{"compound": "bare WC(0001), ending in W", "system": "ordered monolayer of the thiol C12H26S (R-SH → RS* + ½ H2, R = dodecyl)", "method": "r2SCAN+rVV10 on rev-vdW-DF2 geometries", "remark": "this kind of calculation missed its lab check", "energetically most favorable coverage on a per-molecule basis (out of 3.9, 4.55 and 5.47) [molecules/nm²]": 3.90}
{"compound": "bare tetragonal SrTiO3(001), SrO-ended", "system": "ordered monolayer of the amine C8H19N (R-NH2 → RNH2*, R = octyl)", "method": "BEEF-vdW on rev-vdW-DF2 geometries", "remark": "this kind of calculation missed its lab check", "surface coverage giving the lowest energy per molecule, out of 3.3 and 4.95 [molecules/nm²]": 4.95}
{"compound": "bare AlN(10-10)", "system": "ordered monolayer of the thiol C2H6S (R-SH → RS* + H*, R = ethyl, H* on a surface anion)", "method": "optB88-vdW on rev-vdW-DF2 geometries", "remark": "this kind of calculation missed its lab check", "energetically most favorable coverage on a per-molecule basis (out of 2.59, 3.24 and 4.32) [molecules/nm²]": 3.24}
{"compound": "fully OH-capped 4H-SiC(0001) surface, one OH per topmost Si", "system": "ordered monolayer of the aminosilane C15H35NOSi (O-H* + R-SiMe2(NMe2) → O-SiMe2R* + HNMe2, R = 11-hydroxyundecyl)", "method": "r2SCAN+rVV10 on rev-vdW-DF2 geometries", "remark": "this kind of calculation missed its lab check; on the hexagonally stacked one of this polytype's two terraces; at one density or more, the reference surface relaxed to a lower form", "energetically most favorable coverage on a per-molecule basis (out of 2.04, 2.44 and 3.05) [molecules/nm²]": 2.04}
{"compound": "bare θ-TaN(0001), ending in Ta", "system": "ordered monolayer of the carboxylic acid C19H38O2 (R-COOH → RCOO* + ½ H2, R = octadecyl)", "method": "optB88-vdW on rev-vdW-DF2 geometries", "remark": "this kind of calculation missed its lab check; at one density or more, a carboxylate has bent over, and binds through its carbon too; at one density or more, a packing with broken molecules is lower, so the layer may not last", "energetically most favorable coverage on a per-molecule basis (out of 3.84, 4.48 and 5.38) [molecules/nm²]": 3.84}
{"compound": "pristine Cu(100)", "system": "ordered monolayer of the phosphonic acid C6H6F9O3P (R-PO(OH)2 → RPO3H* + ½ H2, R = 1H,1H,2H,2H-perfluorohexyl)", "method": "optB88-vdW on rev-vdW-DF2 geometries", "remark": "this kind of calculation missed its lab check", "energetically most favorable coverage on a per-molecule basis (out of 2.25, 2.63 and 3.16) [molecules/nm²]": 3.16}
{"compound": "pristine Ir(111)", "system": "ordered monolayer of the phosphonic acid C11H26NO3P (R-PO(OH)2 → RPO3H* + ½ H2, R = 11-aminoundecyl)", "method": "BEEF-vdW on rev-vdW-DF2 geometries", "remark": "this kind of calculation missed its lab check", "energetically most favorable coverage on a per-molecule basis (out of 3.93, 4.49 and 5.24) [molecules/nm²]": 3.93}
{"compound": "clean h-La2O3(0001) surface", "system": "ordered monolayer of the amine C4H11N (R-NH2 → RNH2*, R = butyl)", "method": "r2SCAN+rVV10 on rev-vdW-DF2 geometries", "remark": "this kind of calculation missed its lab check", "energetically most favorable coverage on a per-molecule basis (out of 2.99, 3.74 and 4.99) [molecules/nm²]": 3.74}
{"compound": "pristine Al(111)", "system": "ordered monolayer of the amine C12H27N (R-NH2 → RNH2*, R = dodecyl)", "method": "rev-vdW-DF2", "remark": "this kind of calculation missed its lab check", "energetically most favorable coverage on a per-molecule basis (out of 3.63, 4.15 and 4.84) [molecules/nm²]": 3.63}
{"compound": "bare GaN(10-10) surface", "system": "ordered monolayer of the carboxylic acid C11H5F17O2 (R-COOH → RCOO* + H*, R = 1H,1H,2H,2H-perfluorodecyl, H* on a surface anion)", "method": "r2SCAN+rVV10 on rev-vdW-DF2 geometries", "remark": "this kind of calculation missed its lab check", "energetically most favorable coverage on a per-molecule basis (out of 2.03, 2.43 and 3.04) [molecules/nm²]": 3.04}